crystal, case, theory, remark, result
reaction Ru(acac)2(CO)₂* → Ru(acac)2(CO)* + CO* on Ru(0001) predosed with 13.2 Al per nm², "1.59 nm² cell, acac: acetylacetonate", RPBE//rev-vdW-DF2, "the barrier may be far too high, as the path may not begin at the reactant's lowest pose; the surface itself rearranges; the search may have missed a lower arrangement of the layer", E_TS relative to the gas-phase reactant 1.38 eV
the reaction (CH3)2NNH2* → CH3N(CH2)NH2* + H* on Ir(111) precovered with 7.8 CO per nm², 1.03 nm² cell, RPBE//rev-vdW-DF2, "the layer rearranges into a higher form than its reference, and a lower one may exist; any barrier to entering the layer is left out", E_TS relative to the gas-phase reactant 2.34 eV
the reaction SiH3CH3* → CH3* + SiH3* on Si-terminated tetragonal MoSi2(112) precovered with 6.5 Br per nm², 1.24 nm² cell, optB88-vdW//rev-vdW-DF2, "the same calculation in rev-vdW-DF2 missed its lab check on clean surfaces' barriers; the layer has a lower arrangement that the search missed; the surface itself rearranges; the layer rearranges into a higher form than its reference, and a lower one may exist", "E_TS relative to the gas-phase reactant 2.09 eV; transition-state energy relative to that on the clean surface, both referenced to the gas phase 1.12 eV"
reaction Co(acac)3* → Co(acac)2* + acac* on Co/Si-terminated CoSi(100) precovered with 2.6 CH3 per nm², "1.56 nm² cell, acac: acetylacetonate", rev-vdW-DF2, this method missed its lab check on clean surfaces' barriers; the surface itself rearranges; any barrier to entering the layer is left out; DFT didn't follow the whole path; an earlier saddle may be higher, E_TS relative to the gas-phase reactant -0.73 eV
reaction Rh(acac)(cod)* → Rh(cyclo[CH2CH2CHCHCH2CHCHCH])(acac)* + H* on Rh(111) precovered with 23.5 B per nm², "1.57 nm² cell, acac: acetylacetonate, cod: 1,5-cyclooctadiene", rev-vdW-DF2, this method missed its lab check on clean surfaces' barriers; the layer has a lower arrangement that the search missed; the surface itself rearranges; the search may have missed a lower arrangement of the layer, E_TS relative to the gas-phase reactant -0.84 eV
NiCl₂(a) → NiCl(a) + Cl(a) on Si-terminated NiSi₂(111) predosed to a coverage of 7.8 H atoms/nm², surface cell area 1.15 nm², optB88-vdW//rev-vdW-DF2, "the same calculation in rev-vdW-DF2 missed its lab check on clean surfaces' barriers; the layer rearranges into a higher form than its reference, and a lower one may exist", "E_TS relative to the gas-phase reactant -1.92 eV; transition-state energy relative to that on the clean surface, both referenced to the gas phase 1.17 eV"
Ni(CH₂CHCH₂)(CH₂CCH₂)–H bond-breaking step Ni(CH₂CHCH₂)₂* → Ni(CH₂CHCH₂)(CH₂CCH₂)* + H* on Ni-terminated δ-Ni₂Si(100) (b < a < c) with 13.4 Si nm⁻² preadsorbed, surface cell area 1.05 nm², rev-vdW-DF2, "this method missed its lab check on clean surfaces' barriers; the barrier may be far too high, as the path may not begin at the reactant's lowest pose; the surface itself rearranges; DFT didn't follow the whole path", E_TS relative to the gas-phase reactant -1.31 eV
reaction AlH3(N(CH3)3)* → AlH2(N(CH3)3)* + H* on Al-terminated Al3Ta(110) precovered with 7.2 CH3 per nm², surface cell area 1.4 nm², RPBE//rev-vdW-DF2, "the layer has a lower arrangement that the search missed; any barrier to entering the layer is left out; only an estimate, as no saddle converged", E_TS relative to the gas-phase reactant 0.57 eV
reaction RhCl(CO)2* → RhCl(CO)* + CO* on Si-terminated MnP-type RhSi(011) (axes b < a < c) precovered with 7.6 Cl per nm², surface cell area 1.58 nm², r²SCAN+rVV10//rev-vdW-DF2, "the same calculation in rev-vdW-DF2 missed its lab check on clean surfaces' barriers; the layer rearranges into a higher form than its reference, and a lower one may exist; any barrier to entering the layer is left out", E_TS relative to the gas-phase reactant -1.68 eV
the reaction chd* → cyclo[CH2CHCHCHCHCH]* + H* on Mo(110) precovered with 10.7 O per nm², "1.12 nm² cell, chd: 1,3-cyclohexadiene", rev-vdW-DF2, "this method missed its lab check on clean surfaces' barriers; the layer has a lower arrangement that the search missed; the layer rearranges into a higher form than its reference, and a lower one may exist; any barrier to entering the layer is left out", E_TS relative to the gas-phase reactant -1.77 eV
reaction Al(CH3)2Cl* → Al(CH3)Cl* + CH3* on Al-terminated RuAl(100) precovered with 2.5 acac per nm², "1.61 nm² cell, acac: acetylacetonate", r²SCAN+rVV10//rev-vdW-DF2, the same calculation in rev-vdW-DF2 missed its lab check on clean surfaces' barriers; the saddle has no imaginary mode on a rigid slab; any barrier to entering the layer is left out, E_TS relative to the gas-phase reactant -1.00 eV
*CoH(PF₃)₄ decomposition to *CoH(PF₃)₃ + *PF₃ over the Si-terminated (111) facet of CoSi₂ already covered by 5.4 Cl adatoms per nm², surface cell area 1.49 nm², RPBE//rev-vdW-DF2, "the barrier may be too high, as the path starts above the reactants' lowest state; only an estimate, as no saddle converged", "E_TS relative to the gas-phase reactant 3.08 eV; transition-state energy relative to that on the clean surface, both referenced to the gas phase 1.01 eV"
reaction NiCp(NO)* → Ni(NO)* + (Cp)* on Ni/Si-terminated NiSi(111) precovered with 5.2 Cl per nm², surface cell area 1.16 nm², r²SCAN+rVV10//rev-vdW-DF2, "the same calculation in rev-vdW-DF2 missed its lab check on clean surfaces' barriers; the saddle has no imaginary mode on a rigid slab; the surface itself rearranges; the layer rearranges into a higher form than its reference, and a lower one may exist; the search may have missed a lower arrangement of the layer; a lower path may have been missed; DFT didn't follow the whole path", E_TS relative to the gas-phase reactant -0.07 eV
reaction AlH(CH3)2* → Al(CH3)2* + H* on Al-terminated γ-TiAl(110) precovered with 8.8 Cl per nm², surface cell area 1.37 nm², optB88-vdW//rev-vdW-DF2, "the same calculation in rev-vdW-DF2 missed its lab check on clean surfaces' barriers; the layer has a lower arrangement that the search missed; the surface itself rearranges; counts from the reactant's rearranged layer; the top may be too high, as its layer is in a higher form than the reactant's; the search may have missed a lower arrangement of the layer; may include a further rebuilding of the surface; the layer is metastable; any barrier to entering the layer is left out", E_TS relative to the gas-phase reactant -0.96 eV
Cl loss from TiCl₄* to give TiCl₃* and Cl* on the Al-terminated (110) facet of Al₃Ti already carrying 17.1 Al adatoms per nm², surface cell area 1.4 nm², optB88-vdW//rev-vdW-DF2, the same calculation in rev-vdW-DF2 missed its lab check on clean surfaces' barriers; DFT didn't follow the whole path, "E_TS relative to the gas-phase reactant -0.61 eV; transition-state energy relative to that on the clean surface, both referenced to the gas phase 1.22 eV"
reaction IrF₆* → IrF₅* + F* on Si-terminated IrSi(011) (axes b < a < c) precovered with 7.6 Si per nm², surface cell area 1.57 nm², RPBE//rev-vdW-DF2, the surface itself rearranges; further bonds break past the saddle, E_TS relative to the gas-phase reactant -4.55 eV